Computed values

Formula; Case; Theory; Remark; Result
monoclinic HfO2(001) between Ti3AlC(001) electrodes; "added B atom (bonded to 2 Al at 2.12 Å, 3 Ti at 2.23 to 2.41 Å and 1 Hf at 2.58 Å; 0.6 Å outside the electrode's outer plane) at interstitial B (0.6 Å outside the electrode's outer plane) in a stack"; r2SCAN ΔSCF; "atoms' shifts narrowly missed their lab check; one small model of the interface; the stack's own moments are left out; the oxide's binding energies are probably too high"; Fermi-level-referenced B 1s binding energy (calibrated with one measured line) 186.70 eV
(101) face of alpha-cristobalite SiO2 carrying 4.9 hydroxyls per square nanometre as single silanols; "B atom (in a molecule with no bond to the surface; bonded to 3 N) of intact adsorbed B(NMe2)3, adsorbed at an areal density of 0.61/nm²"; HSE06 ΔSCF on r2SCAN+rVV10 geometries; its lab check passed, but had no case like this; BE(B 1s) relative to E_vac of the surface prior to adsorption (single-line experimental calibration) 196.10 eV
OH-terminated AlN(0001) with H2O replacing OH on one in four of the top Al atoms; B atom (bonded to 3 Cl, and to O of the surface) of intact adsorbed BCl3, adsorbed at an areal density of 1.00/nm²; r2SCAN ΔSCF on r2SCAN+rVV10 geometries; "its lab check passed, but had no case like this; the slab has an unscreened polarization field; the surface is metastable, as it has a lower form; the slab's own field lowers the top's lines by roughly 0.55 eV against the substrate's; a bond of the surface opens"; BE(B 1s) relative to E_vac of the surface prior to adsorption (single-line experimental calibration) 197.53 eV
aminated (001) surface of monoclinic HfO2 with 3.8 bridging NH2 and 3.8 bridging OH groups per nm²; B atom (bonded to 3 F, and to O of the surface) of intact adsorbed BF3, adsorbed at an areal density of 0.95/nm²; HSE06 ΔSCF on r2SCAN+rVV10 geometries; "its lab check passed, but had no case like this; the surface is metastable, as it has a lower form"; BE(B 1s) relative to E_vac of the surface prior to adsorption (single-line experimental calibration) 198.40 eV